First-principles data

c-silicon, Ta_i, charge 0, spin 1/2, about C3v symmetry, nucleus: Si with 4 Si at 2.35 to 2.48 Å and 1 Ta at 2.73 Å, 2.73 Å from the atom with the most spin, mean of 3 alike by DD-PBE0 on HSE06 geometries (remark: sensitive to the k-mesh; the isotropic part lacks core polarization) → A_iso(²⁹Si) -5.39 MHz, anisotropic ²⁹Si hyperfine constant b (A∥ = a + 2b) -8.76 MHz